{"compound": "bare (0001) face of cobalt", "system": "reaction RuCpEt(CO)2 → Ru(C5H5)Et(CO)* + CO* (RuCpEt(CO)2 = dicarbonyl(cyclopentadienyl)(ethyl)ruthenium), 0.84 nm² cell", "method": "r²SCAN+rVV10", "Ru–C separation at the saddle point for the bond that breaks [Å]": 2.46, "lower bound on the saddle-point imaginary frequency [cm⁻¹]": 72}